DFT results

formula & symmetry & case & theory & remark & density of states within about 0.4 eV of the Fermi energy [states/eV per atom] \\
\hline
Sn2W2S3Se5 & P3m1, no. 156 & at 6 GPa & LDA & - & 0.300 \\
KSbSTe & Pmm2 & - & LDA & doubtful & 0.392 \\